First-principles data

formula, symmetry, case, theory, remark, result
K2TlBr3, Immm, "(010) surface, 16.3 Å film", DFT (LDA), -, IP 5.82 eV
thallium selenide (Tl2Se5), C2/m, "(010) slab, 12.3 Å film", DFT-HSE06, -, calculated Eg (direct) 1.135 eV
Ge4N4SO, Cm, -, optB88-vdW, doubtful: it includes the strain energy of another functional's geometry, ΔE_mix vs. Cmc21 Ge2N2O and Cmc21 Ge2N2S 5.226 meV atom⁻¹
intermetallic SrZn2Al5, Immm, "(010) slab, 11.0 Å film", DFT-r2SCAN, doubtful, "near-Fermi-level density of states (DOS, window half-width ≈ 0.2 eV) 0.291 states/eV per atom"